Calculated properties

When HgZnS2 in P3m1 (cell parameters taken from HgZnSe2) is calculated with PBE0, the calculated E_g (direct) is 1.805 eV. We ran BLYP on Cu3Au-type MnPt3 and found that its electronic density of states near the Fermi level (within about 0.2 eV) is 0.891 states/eV per atom, its mean Fermi speed is 3.902 10⁵ m/s, its degree of spin polarisation around E_F is 11.33 % and its maximum local spin moment is 3.856 Bohr magnetons. As measured, it has an ordered moment of 3.72 μB (for Mn, Mn site, incompletely ordered alloy, polarized neutron diffraction).